When Ba(IO3)2 (space group Pbcn) is calculated with DD-r2SCANH with spin-orbit coupling, the smallest vertical gap relative to the band gap E$_g$, both from DD-r2SCANH is 0.12 eV.
We ran DD-r2SCANH with spin-orbit coupling on K2SnSi3O9·H2O (space group P212121) and found that its smallest vertical gap relative to the band gap E$_g$, both from DD-r2SCANH is 0.00 eV.
We ran DD-r2SCANH on CaAlB$_3$O$_7$ (space group P3m1, #156) and found that its smallest vertical gap relative to the band gap E$_g$, both from DD-r2SCANH is 0.00 eV.
We ran DD-r2SCANH with spin-orbit coupling on Ti(SeO$_3$)$_2$ (space group P2$_1$/c, #14) and found that its smallest vertical gap relative to the band gap E$_g$, both from DD-r2SCANH is 0.19 eV.
We ran DD-r2SCANH on α-NaVO$_3$ (space group C2/c, #15) and found that its smallest vertical gap relative to the band gap E$_g$, both from DD-r2SCANH is 0.03 eV.
When V$_2$Mo$_2$O$_{11}$ (space group R-3m, #166) is calculated with DD-r2SCANH with spin-orbit coupling, the smallest vertical gap relative to the band gap E$_g$, both from DD-r2SCANH is 0.00 eV.
We ran DD-r2SCANH with spin-orbit coupling on LiNbO2 (space group R3m) and found that its smallest vertical gap relative to the band gap E$_g$, both from DD-r2SCANH is 0.00 eV.
We ran DD-r2SCANH with spin-orbit coupling on ZnGa2GeN4 (space group I-4) and found that its smallest vertical gap relative to the band gap E$_g$, both from DD-r2SCANH is 0.00 eV.
When CaCo$_2$O$_4$ (space group P2/m, #10) is calculated with DD-r2SCANH, the smallest vertical gap relative to the band gap E$_g$, both from DD-r2SCANH is 0.10 eV.
We ran DD-r2SCANH with spin-orbit coupling on BaPbF$_6$ (space group R-3, #148) and found that its smallest vertical gap relative to the band gap E$_g$, both from DD-r2SCANH is 0.27 eV.
When Al$_3$SiP$_2$ON$_7$ (space group Pm, #6) is calculated with DD-r2SCANH, the smallest vertical gap relative to the band gap E$_g$, both from DD-r2SCANH is 0.02 eV.
When Zn$_4$PdO$_5$ (space group P2/m, #10) is calculated with DD-r2SCANH with spin-orbit coupling, the smallest vertical gap relative to the band gap E$_g$, both from DD-r2SCANH is 0.17 eV.
When rock-salt MgS is calculated with DD-r2SCANH, the smallest vertical gap relative to the band gap E$_g$, both from DD-r2SCANH is 1.14 eV.
When RbKMgCl$_4$ (space group Pnma, #62) is calculated with DD-r2SCANH with spin-orbit coupling, the smallest vertical gap relative to the band gap E$_g$, both from DD-r2SCANH is 0.02 eV.
When Ag$_3$AsS$_4$ (space group Pmn2$_1$, #31) is calculated with DD-r2SCANH with spin-orbit coupling, the smallest vertical gap relative to the band gap E$_g$, both from DD-r2SCANH is 0.00 eV.
When BaLaMgTaN4 (space group No. 14) is calculated with DD-r2SCANH with spin-orbit coupling, the smallest vertical gap relative to the band gap E$_g$, both from DD-r2SCANH is 0.00 eV.
When MgB2Se4 (space group I-4) is calculated with DD-r2SCANH with spin-orbit coupling, the smallest vertical gap relative to the band gap E$_g$, both from DD-r2SCANH is 0.00 eV.
We ran DD-r2SCANH with spin-orbit coupling on CsRu(CN)$_3$ (space group P4bm, #100) and found that its smallest vertical gap relative to the band gap E$_g$, both from DD-r2SCANH is 0.00 eV.
When delafossite CuTaN$_2$ is calculated with DD-r2SCANH with spin-orbit coupling, the smallest vertical gap relative to the band gap E$_g$, both from DD-r2SCANH is 0.26 eV.
When Sc$_2$Zr$_8$Ir$_9$AuSb$_{10}$ (space group Cm, #8) is calculated with DD-r2SCANH with spin-orbit coupling, the smallest vertical gap relative to the band gap E$_g$, both from DD-r2SCANH is 0.04 eV.
We ran DD-r2SCANH with spin-orbit coupling on KTlGa$_2$Te$_3$ (space group P2/m, #10) and found that its smallest vertical gap relative to the band gap E$_g$, both from DD-r2SCANH is 0.02 eV.
When MgCN$_2$ (space group R-3m, #166) is calculated with DD-r2SCANH, the smallest vertical gap relative to the band gap E$_g$, both from DD-r2SCANH is 0.80 eV.
When ZnGeN$_2$ (space group P-4m2, #115) is calculated with DD-r2SCANH with spin-orbit coupling, the smallest vertical gap relative to the band gap E$_g$, both from DD-r2SCANH is 0.00 eV.
When B$_2$AsP (space group I-42d, #122) is calculated with DD-r2SCANH with spin-orbit coupling, the smallest vertical gap relative to the band gap E$_g$, both from DD-r2SCANH is 0.21 eV.
When TeSeO$_4$ (space group Cc, #9) is calculated with DD-r2SCANH with spin-orbit coupling, the smallest vertical gap relative to the band gap E$_g$, both from DD-r2SCANH is 0.16 eV.
We ran DD-r2SCANH with spin-orbit coupling on CdAs$_2$ (space group I4$_1$22, #98) and found that its smallest vertical gap relative to the band gap E$_g$, both from DD-r2SCANH is 0.53 eV.
When KBaGeNbO$_6$ (space group F-43m, #216) is calculated with DD-r2SCANH with spin-orbit coupling, the smallest vertical gap relative to the band gap E$_g$, both from DD-r2SCANH is 0.00 eV.
We ran DD-r2SCANH with spin-orbit coupling on Tl2GeS4 (space group C2/m) and found that its smallest vertical gap relative to the band gap E$_g$, both from DD-r2SCANH is 0.15 eV.
We ran DD-r2SCANH on MgAl$_3$SiN$_5$ (space group P2$_1$, #4) and found that its smallest vertical gap relative to the band gap E$_g$, both from DD-r2SCANH is 0.02 eV.
When SrIn$_2$Se$_2$S$_2$ (space group F222, #22) is calculated with DD-r2SCANH with spin-orbit coupling, the smallest vertical gap relative to the band gap E$_g$, both from DD-r2SCANH is 0.08 eV.
We ran DD-r2SCANH with spin-orbit coupling on Zn$_2$Ga$_{10}$SiAs$_2$Te$_{13}$ (space group P1, #1) and found that its smallest vertical gap relative to the band gap E$_g$, both from DD-r2SCANH is 0.05 eV.
We ran DD-r2SCANH with spin-orbit coupling on PbHfO4 (space group Cmmm) and found that its smallest vertical gap relative to the band gap E$_g$, both from DD-r2SCANH is 0.00 eV.